Simulation summary

Task: estimate the vdW-DF3-opt2 result for AuBrCs2 (Fm-3m).
Answer: volume 38 Å³ per atom

Task: estimate the DFT (LDA) result for CdIn2MgPt2 (P-4m2) (+2% equibiaxial strain in (001), other strain components zero).
Answer: density of states within about 0.2 eV of the Fermi level 0.419 states/eV per atom